At the TPSS level, ZnAg<sub>3</sub> in Pm-3m (in the Hg<sub>3</sub>Zn lattice) (remark: doubtful) shows a mean Fermi velocity of 10.34 10⁵ m/s.

According to GLLB-SC, Sc2AlN3 in P-3m1 has a calculated band gap of 1.83 eV.